Calculated properties

r2SCAN+SOC run on Ti₃NbGe₈ (space group #21), Zr(Ti) defect (site 2 of 2), 1 out of 6 (remark: doubtful: it includes the strain energy of another functional's geometry) finished: substitution energy = -0.30 eV
DFT-HSE06 run on Y₄SiPTe₂ (space group #10), In(Si) defect, 1 out of 4 finished: substitution energy = 1.65 eV
DFT-r2SCAN run on Ag2InSe2S (space group Cc), Sn substituting for In, 1 in 6 finished: substitution energy = 0.13 eV
MS1 run on fergusonite GdTaO₄ (space group #15), Bi(Ta) defect, 1 out of 4 (remark: doubtful: it includes the strain energy of another functional's geometry) finished: substitution energy = 7.83 eV
DFT-PBEsol run on RuNi₃Si₄ (space group #146), Bi(Si) defect (next to 6 Ni, 1 Ru and 6 Si), 1 out of 16 finished: substitution energy = 3.50 eV
DFT-r2SCAN run on HfTaVSi₆ (space group #3), Sc(Ta) defect, 1 out of 4 finished: substitution energy = 0.68 eV
DFT-PBEsol run on akimotoite (MgSiO₃) (space group #148), H(O) defect, 1 out of 42 (remark: doubtful: the cell isn't fully relaxed) finished: substitution energy = 7.30 eV
DFT-HSE06 run on Ti₃TaGa₂N₂ (space group #156), Mn(Ti) defect (site 2 of 3), 1 out of 12 finished: substitution energy = 2.06 eV
r2SCAN+SOC run on Rh₃Bi₂S₂ (space group #199), Br(S) defect, 1 out of 8 (remark: doubtful: it includes the strain energy of another functional's geometry) finished: substitution energy = 0.53 eV
DFT-r2SCAN run on Hf5Co2Sb (space group Fmmm), Mo substituting for Hf (3-fold site), 1 in 20 finished: substitution energy = 1.25 eV
DFT-r2SCAN run on AuCu₂Zn (space group #25), In(Zn) defect, 1 out of 8 finished: substitution energy = 0.44 eV
DFT-PBEsol run on Sr₄Mg₃ (space group #65), Ag(Mg) defect, 1 out of 12 finished: substitution energy = 0.04 eV
MACE-MPA-0 (machine-learned potential) run on SrLa₂InN (space group #10), Pb(In) defect, 1 out of 6 finished: substitution energy = -0.51 eV
MACE-MPA-0 (machine-learned potential) run on MgPbSn₂Te₄ (space group #10), Bi(Pb) defect, 1 out of 4 finished: substitution energy = 0.43 eV
DFT-HSE06 run on L12 FePd₃ (space group #221), Y(Pd) defect, 1 out of 24 (remark: doubtful: it includes the strain energy of another functional's geometry) finished: substitution energy = -1.55 eV
rMS-RPBEl run on Mg₁₂PtIn₃ (space group #123), Hg(In) defect (site 2 of 2), 1 out of 6 (remark: doubtful: it includes the strain energy of another functional's geometry) finished: substitution energy = -0.38 eV
N12 run on Ta7VC8 (space group P-1), N substituting for C (site 4 of 4), 1 in 16 (remark: doubtful: it includes the strain energy of another functional's geometry) finished: substitution energy = -0.87 eV
DFT-r2SCAN run on Ti₂Ga (space group #139), Al(Ga) defect, 1 out of 9 finished: substitution energy = 0.29 eV
DFT-r2SCAN run on TaWMoCo₉ (space group #160), Nb(Ta) defect, 1 out of 4 finished: substitution energy = 0.25 eV
PET-OMat-S (machine-learned potential) run on Pd₃Ni₃GeSi₂ (space group #157), Co(Si) defect, 1 out of 6 finished: substitution energy = 2.48 eV
DFT-HSE06 run on rutile SnO₂, Ni(Sn) defect, 1 out of 8 (remark: doubtful: it includes the strain energy of another functional's geometry) finished: substitution energy = 4.50 eV
DFT-HSE06 run on SnSTe (space group R3m), Pb substituting for Sn (3-fold site), 1 in 8 (remark: doubtful: it includes the strain energy of another functional's geometry) finished: substitution energy = 0.61 eV
PET-OMat-S (machine-learned potential) run on Sc₃Te₂Se₂ (space group #2), Ga(Sc) defect (next to 3 Se and 3 Te), 1 out of 12 finished: substitution energy = 2.63 eV
PET-OMat-S (machine-learned potential) run on hexagonal MnCoGe (space group #194), vanadium at the manganese position, 1 out of 12 finished: substitution energy = -0.22 eV